At the HISS level, C12H4F4I2O2 (space group No. 2) shows a calculated smallest direct gap of 2.554 eV.
At the DD-r2SCANH level, Ba3ZnO4 (space group No. 38) shows a calculated smallest direct gap of 4.058 eV and a median energy of the optical transitions of 10.08 eV.
At the B3PW91 level, SiO2 (space group No. 136) (lattice fixed to that of GeO2) shows a calculated smallest direct gap of 4.611 eV.
At the M08-HX level, BaSrHfS4 (space group Cmmm) (+0.5% biaxial strain in the (001) plane) shows a calculated smallest direct gap of 3.975 eV.